| Formula | Symmetry | System | Method | Remark | Gallium-69 contact hyperfine constant [MHz] | Anisotropic part (A∥ − a_iso)/2 of the ⁶⁹Ga hyperfine interaction [MHz] |
|---|---|---|---|---|---|---|
| hexagonal GaN | - | Ni(i) center, charge +1, spin 1/2, about Cs symmetry, nucleus: Ga with 4 N at 1.94 to 1.95 Å, 3.92 Å from the atom with the most spin, mean of 2 alike | r²SCAN on HSE06 geometries | the isotropic part lacks core polarization; in a test radical the isotropic part was over 25% off the all-electron value | 62.4 | 5.58 |
| beta-Ga2O3 | C2/m | Co(Ga) center, charge -1, spin 3/2, on the Ga site with 6 O at a mean 2.00 Å, about Cs symmetry, nucleus: Ga with 4 O at 1.81 to 1.87 Å, 3.34 Å from the atom with the most spin, mean of 2 alike | r²SCAN on HSE06 geometries | the isotropic part lacks core polarization; in a test radical the isotropic part was over 25% off the all-electron value | 3.27 | 0.38 |